{"compound": "Tl4PbTe3", "space_group": "I4/mcm", "system": "temperature: 600, bands: hse06, doping: 21", "method": "Boltzmann transport at a constant relaxation time (r2SCAN's bands fitted to HSE06's, with spin-orbit coupling)", "power factor S²σ at optimal electron doping at 600 K for a relaxation time of 10 fs [μW/(cm K²)]": 6.5, "doping-optimised n-type power factor along the most favourable axis at 600 K for a 10 fs scattering time [μW/(cm K²)]": 27.0, "n-type power factor anisotropy at 600 K (best-axis peak over worst-axis value at the same doping)": 4.1, "CRTA Seebeck coefficient α at a p-type doping level of 10²¹ cm⁻³ and 600 K [μV K⁻¹]": 59, "hole transport effective mass at 600 K and a carrier density of 10²¹ cm⁻³ [mₑ]": 0.64, "p-type Fermi surface complexity factor N_v*K* (10²¹ cm⁻³, 600 K)": 2.0}
{"compound": "LiCa3O", "space_group": "Pm-3m", "system": "(210) slab", "method": "r2SCAN meta-GGA", "surface energy [J m-2]": 0.58}